* InGaZnO₄ (amorphous), O atom (bonded to 1 In and 2 Ga; to 1 In, 2 Ga and 1 Zn without the defect; 2.51 Å from the defect) at an O vacancy (charge +2; the missing O was bonded to 2 In and 1 Ga; nearest metals In at 2.3 Å, Ga at 2.9 Å, In at 3.0 Å, Ga at 3.7 Å and Ga at 3.8 Å): LAK on r2SCAN geometries (remark: such values missed their lab check; a learned potential made the glass) NQCC C_Q for ¹⁷O 5.02 MHz
* amorphous oxide with a metal composition of In:Ga:Zn = 5:1:3, O atom (bonded to 3 In and 1 Zn; 3.17 Å from the defect) at an O vacancy holding two H (charge +2; as one H on metal and a hydroxyl; the missing O was bonded to 3 In and 1 Zn; nearest metals In at 2.1 Å, In at 2.1 Å, In at 2.6 Å, Zn at 2.7 Å and In at 3.6 Å): LAK on r2SCAN geometries (remark: such values missed their lab check; a learned potential made the glass; includes a lasting rearrangement of the glass) NQCC C_Q for ¹⁷O 2.57 MHz
* amorphous In-Ga-Zn oxide (In:Ga:Zn = 2:3:1), O atom (bonded to 2 Ga and 2 Zn; 2.64 Å from the defect) at an O vacancy holding one H (charge -1; as H on metal; the missing O was bonded to 1 In and 2 Ga; nearest metals Ga at 2.0 Å, In at 2.1 Å, Ga at 2.2 Å, Ga at 2.6 Å and Ga at 3.4 Å): HSE06 on r2SCAN geometries (remark: such values missed their lab check; a learned potential made the glass; it may ionize in a larger cell; metals trap two of the electrons, and in HSE06 such forms are almost never as stable as charge +1) NQCC C_Q for ¹⁷O -2.03 MHz
* amorphous oxide of In and Zn in the atomic ratio 1:5, O atom (bonded to 1 In and 3 Zn at 1.94 to 2.19 Å), quenched sample no. 2, free of defects: HSE06 on r2SCAN geometries (remark: such values missed their lab check; a learned potential made the glass) NQCC C_Q for ¹⁷O -3.39 MHz
* amorphous oxide of Ga and Zn in the atomic ratio 1:2, O atom (bonded to 3 Ga and 1 Zn; 2.56 Å from the defect) at an O vacancy holding two H (charge +2; as one H on metal and a hydroxyl; the missing O was bonded to 2 Ga and 1 Zn; nearest metals Ga at 1.8 Å, Ga at 1.9 Å, Zn at 2.3 Å, Zn at 2.7 Å and Zn at 3.6 Å): r2SCAN (remark: such values missed their lab check; a learned potential made the glass) NQCC C_Q for ¹⁷O -2.73 MHz, asymmetry parameter of the nuclear quadrupole interaction 0.42
* amorphous oxide with a metal composition of In:Ga:Zn = 1:1:4, O atom (bonded to 1 In and 3 Zn; 2.79 Å from the defect) at an O vacancy holding one H (charge -1; as H on metal; the missing O was bonded to 1 In, 1 Ga and 1 Zn; nearest metals Ga at 2.0 Å, In at 2.1 Å, Zn at 2.4 Å, In at 3.2 Å and Zn at 3.5 Å): r2SCAN (remark: such values missed their lab check; a learned potential made the glass; it may ionize in a larger cell; metals trap two of the electrons, and in HSE06 such forms are almost never as stable as charge +1) NQCC C_Q for ¹⁷O -0.81 MHz, asymmetry parameter of the nuclear quadrupole interaction 0.71
* amorphous oxide with a metal composition of In:Ga:Zn = 2:2:1, O atom (bonded to 1 Ga and 2 Zn; 3.35 Å from the defect) at interstitial H (charge +1; as a hydroxyl; nearest metals Ga at 2.5 Å, Zn at 2.6 Å, In at 2.8 Å, In at 2.8 Å and In at 3.0 Å): r2SCAN (remark: such values missed their lab check; a learned potential made the glass) NQCC C_Q for ¹⁷O 3.40 MHz, asymmetry parameter of the nuclear quadrupole interaction 0.71
* amorphous oxide with a metal composition of In:Ga:Zn = 5:1:6, O atom (bonded to 1 In and 3 Zn at 1.97 to 2.18 Å), quenched sample no. 2, free of defects: HSE06 on r2SCAN geometries (remark: such values missed their lab check; a learned potential made the glass) NQCC C_Q for ¹⁷O 1.44 MHz
* Ga₂O₃ (amorphous), O atom (bonded to 3 Ga; 3.72 Å from the defect) at an O vacancy (charge +2; the missing O was bonded to 3 Ga; nearest metals Ga at 2.4 Å, Ga at 2.4 Å, Ga at 3.0 Å, Ga at 3.2 Å and Ga at 3.5 Å): LAK on r2SCAN geometries (remark: such values missed their lab check; a learned potential made the glass; includes a lasting rearrangement of the glass) NQCC C_Q for ¹⁷O 5.01 MHz
* amorphous oxide with a metal composition of In:Ga:Zn = 2:1:1, O atom (bonded to 1 In, 1 Ga and 1 Zn; 1.76 Å from the defect) at interstitial H (charge -1; as a hydroxyl; nearest metals In at 2.5 Å, In at 2.7 Å, Zn at 2.8 Å, Zn at 2.8 Å and In at 2.9 Å): HSE06 on r2SCAN geometries (remark: such values missed their lab check; a learned potential made the glass; the structure isn't a minimum in HSE06; metals trap two of the electrons, and in HSE06 such forms are almost never as stable as charge +1; includes a lasting rearrangement of the glass; the sign means little, as η is near 1) NQCC C_Q for ¹⁷O 4.61 MHz
* amorphous In-Ga-Zn oxide (In:Ga:Zn = 1:1:2), O atom (bonded to 1 In and 2 Ga; 3.05 Å from the defect) at an O vacancy holding one H (charge +1; as H on metal; the missing O was bonded to 1 In, 1 Ga and 2 Zn; nearest metals In at 2.0 Å, Zn at 2.3 Å, Zn at 2.4 Å, Ga at 2.7 Å and Zn at 3.5 Å): r2SCAN (remark: such values missed their lab check; a learned potential made the glass; includes a lasting rearrangement of the glass) NQCC C_Q for ¹⁷O 5.73 MHz, asymmetry parameter of the nuclear quadrupole interaction 0.54
* amorphous oxide of In and Zn in the atomic ratio 1:1, O atom (bonded to 4 Zn; 2.92 Å from the defect) at interstitial H (charge +1; as a hydroxyl; nearest metals Zn at 2.5 Å, In at 2.6 Å, In at 2.6 Å, Zn at 2.6 Å and Zn at 2.9 Å): r2SCAN (remark: such values missed their lab check; a learned potential made the glass; includes a lasting rearrangement of the glass) NQCC C_Q for ¹⁷O -1.31 MHz, asymmetry parameter of the nuclear quadrupole interaction 0.88